ordered Zr$_{0.25}$Ti$_{0.75}$O$_{2}$ in C222
functional: HSE06, of the electrons alone, at long wavelengths
optical anisotropy Δn: 0.072
optical index n: 2.210

Ca$_{3}$Mg$_{2}$O$_{2}$N$_{2}$ in R$\bar{3}$m
functional: HSE06, of the electrons alone, at long wavelengths
optical anisotropy Δn: 0.008
optical index n: 2.019